First-principles data

HSE06 gives a Sn–W defect pair (Sn_{Hf}–W_{Hf}) in m-HfO2 (charge -1, spin 1/2, about C1 symmetry, nucleus: O with 3 Hf at 2.09 to 2.20 Å and 1 Sn at 2.39 Å, 4.11 Å from the atom with the most spin) (remark: this charge is never the stable one; may be spin-contaminated) an isotropic ¹⁷O hyperfine coupling a of 56.3 MHz, an axial ¹⁷O hyperfine coupling b (A∥ = a + 2b) of 5.49 MHz, a quadrupole coupling eQVzz/h of ¹⁷O of -1.13 MHz, a field-gradient asymmetry η of 0.24, a net spin on the atom (in its Voronoi cell) of -0.051 electrons and a net s spin on the atom (in its PAW sphere) of -0.006 electrons.